DFT results

evGW0@PBEsol gives Ga2ZnSiN4 in I-42m, No. 121 (with the lattice vectors of ZnGa2GeN4) a theoretical lowest direct bandgap of 3.802 eV.
HSE06 gives Ga2AlNAs2 in Cm a theoretical energy band gap of 0.00 eV.
PET-OMat-S+D3(BJ) (machine-learned potential) predicts that ordered Cd0.75Hg0.25Se0.625Te0.375 in P3m1, No. 156 (remark: without LO-TO splitting) has a highest optical phonon frequency at Γ of 188 cm-1.
PBEsol gives Ge4SnSSe4 in R3m (+0.75% uniaxial strain along [1-100]) an E_strain of 0.292 meV atom⁻¹ and a stress along the uniaxial loading direction (positive for tension) of 0.553 GPa.
LDA (VWN) predicts that YCs2SbTe4 in P2/m, No. 10 has a theoretical lowest direct bandgap of 1.284 eV.
PBEsol predicts that ordered In0.5Al0.5P0.5As0.5 in Pmm2, No. 25 has a volume of 24.0 Å³ per atom.
PBEsol+DMFT gives GaNi3Si2 in P6/mmm, No. 191 a max. long-lived d moment (PM state) of 0.045 μ_B, a largest instantaneous d-shell magnetic moment of 0.973 μ_B and a quasi-particle mass in units of the bare band mass of 1.145.
r²SCAN+rVV10 predicts that NiC2N2SeS in Cm has a unit-cell parameter a of 10.51 angstrom, a unit-cell parameter b of 3.689 angstrom, a c-axis length of 6.102 angstrom, a theoretical density of 3.195 g/cm³, an average nearest-neighbor distance of 1.433 angstrom and a conventional-cell β of 103.1 degrees.
PBEsol predicts that In2BiP in P-4m2 has a volume of 31.2 Å³ per atom.
HSE06 predicts that magnesium polonide in F-43m, No. 216 has a theoretical lowest direct bandgap of 1.844 eV.
N12 gives AlZnPdRh in P4mm, No. 99 (remark: doubtful: it relaxed to a cell whose proportions differ from the given one's by over 8%) a lowest zone-center optical phonon frequency (negative if imaginary) of 118.5 cm-1.
TM predicts that Ta2TiFe3Co3Si3 in Imm2 (remark: doubtful: it includes the strain energy of another functional's geometry) has a ΔEf of -0.59 eV per atom.
HSE06 predicts that CsKHgSe2 in I-4m2 has a theoretical density of 4.983 g/cm³, an average nearest-neighbor distance of 3.157 angstrom, a unit-cell parameter a of 4.849 angstrom, a c-axis length of 15.04 angstrom and a ⟨d⟩ from the K site to its 4 NNs of 2.942 angstrom.
r2SCAN predicts that ordered SrZr0.5Ti0.5O3 in C2/m, No. 12 (under biaxial strain of -1.6% in the (001) plane) has a lowest zone-center optical phonon frequency (negative if imaginary) of 75.30 cm-1, an orientationally averaged electronic relative permittivity εr,∞ of 4.839 and a polarization-averaged long-wavelength refractive index of 2.200.
PET-MAD-S 1.6 (machine-learned potential) gives MgCd6S7 in R3m, No. 160 a lowest zone-center optical phonon frequency (negative if imaginary) of 21.76 cm-1.
PET-OMat-S (machine-learned potential) predicts that NiPtTe10 in C2/m has a volume of 29.7 Å³ per atom.
r²SCAN+rVV10 gives Mg3SSe2 in Immm, No. 71 (under biaxial strain of +2% in the (001) plane, other dimensions fixed) an E_strain of 8.113 meV atom⁻¹ and an average in-plane normal stress (+ tensile, − compressive) of 3.292 GPa.
PBEsol predicts that AlPdRuMn in F-43m, No. 216 (remark: not the ground state) has a C12 of 155.2 GPa, a C44 of 123.7 GPa, a largest atomic spin magnetic moment of 3.408 μ_B, a ν (Hill average) of 0.291, a longitudinal sound speed in the polycrystalline material of 6.089 km/s and an aggregate shear-wave velocity VS of 3.305 km/s.
HSE06+D3 predicts that solid hydrogen peroxide (HO) (external pressure of 8 GPa) has a theoretical lowest direct bandgap of 7.457 eV.
AM05 gives NbTaBaO6 in Cm, No. 8 (remark: doubtful) an orientationally averaged effective hole mass (harmonic average) of 1.340 m₀.
MACE-MPA-0+D3(BJ) (machine-learned potential) predicts that AlSbSiSe in P3m1, No. 156 has a ΔEf of -0.23 eV per atom.
HSE06 gives LuZnAl in Imma (on the lattice of LaZnAl) a theoretical energy band gap of 0.00 eV.
LDA predicts that Ag2ZnSiS4 in Pc has a volume of 19.6 Å³ per atom.
r2SCAN predicts that ULi3O4 in I4/mmm, No. 139 (+3% [100] uniaxial strain) has a largest atomic spin magnetic moment of 0.820 μ_B, an E_strain of 5.398 meV atom⁻¹ and a stress along the uniaxial loading direction (positive for tension) of 5.312 GPa.
r²SCAN+D3(BJ) predicts that InAgGeSe4 in I-4, No. 82 (+0.5% [001] uniaxial strain) has a theoretical lowest direct bandgap of 1.388 eV.
B3PW91 predicts that ordered SrGe0.5Si0.5N2 in I-4, No. 82 has a theoretical energy band gap of 5.08 eV.
SCAN+rVV10 predicts that MoRe2S5Se in Cm, No. 8 has a ΔEf of -0.55 eV per atom.
LDA gives ordered Zn0.5Hg0.5Se0.75Te0.25 in P3m1, No. 156 a volume of 26.0 Å³ per atom.
optB86b-vdW predicts that Mg3ZnSe4 in R-3m has a ΔEf of -1.08 eV per atom.
HSE06 predicts that ScLa4 in R-3m, No. 166 (external pressure of 2 GPa) has a lowest zone-center optical phonon frequency (negative if imaginary) of 29.53 cm-1.
PBEsol predicts that InAlB2N4 in I-42m has an εs of 13.9.
HSE06+D3(BJ) gives In3Te4 in R-3m (-1% biaxial strain in the (0001) plane) a near-Fermi-level density of states (DOS, window half-width ≈ 0.2 eV) of 0.175 states/eV per atom, an E_strain of 1.780 meV atom⁻¹ and an average in-plane normal stress (+ tensile, − compressive) of -0.986 GPa.